Calculations on the sodium barium nickel fluoride NaBaNiF7 (space group P-1) (NSP calculation) with r2SCAN+U yield a volume of 16.4 Å³/atom.

Calculations on ordered K0.5Na0.5O (space group P63/mmc) with r²SCAN yield a volume of 15.3 Å³/atom.

With r2SCAN+D4, we obtain for hafnium nitride chloride (HfNCl) (space group P4/nmm) a volume of 22.9 Å³/atom.

With PBE0, we obtain for Ag2BeCl4 (space group Fd-3m) a volume of 21.2 Å³/atom.